Simulation summary

crystal  case  method  remark  Bader effective charge of silicon in the ground state [e]  QTAIM charge of Si in the presence of the core hole, including the hole's charge [e]
clean (0001) surface of β-Si3N4  surface Si atom (bonded to 3 N, and to O of the adsorbate; 0.2 Å below the adsorbate-free surface's top heavy atom) beside intact adsorbed N2O, coverage 0.67 × 10¹⁴ cm⁻²  r2SCAN on r2SCAN+rVV10 geometries  the surface is metastable, as it has a lower form  3.08  3.00